Calculated properties

TlAuSe (P4/mmm), at a pressure of 15 GPa by LDA → DOS within ~0.2 eV of EF 0.385 states/eV per atom